At the r2SCAN meta-GGA level, the strontium aluminum vanadium oxide Sr2AlVO6 [Fm-3m, #225] shows a mean Bader effective charge Q_B of Sr of 1.62 e, a mean Bader effective charge Q_B of Al of 2.59 e, a mean Bader effective charge Q_B of V of 2.37 e and a mean Bader effective charge Q_B of O of -1.37 e.